Simulation summary

* La2Pd3InSn4 in P-4m2, neutral In interstitial, 30-atom cell, from the pure elements: HSE06 (remark: doubtful: it includes the strain energy of another functional's geometry) E<sub>f</sub> 3.52 eV
* CuAgPS<sub>4</sub> in I-4, No. 82, neutral antisite sulfur on the silver sublattice (SAg), 35-atom simulation cell, with respect to the elemental phases: r²SCAN+D4 (remark: doubtful: it includes the strain energy of another functional's geometry) E<sub>f</sub> 1.44 eV
* ordered In<sub>0.625</sub>Ga<sub>0.375</sub>P<sub>0.375</sub>As<sub>0.625</sub> in Pmm2, No. 25, neutral indium vacancy (VIn) (next to 2 As and 2 P), 32-atom simulation cell, with respect to the elemental phases: r2SCAN E<sub>f</sub> 3.99 eV
* Ti<sub>4</sub>HfN in P-1, No. 2, neutral antisite hafnium on the titanium sublattice (HfTi) (14-fold site), 36-atom simulation cell, with respect to the elemental phases: HSE06 (remark: doubtful: it includes the strain energy of another functional's geometry) E<sub>f</sub> 0.33 eV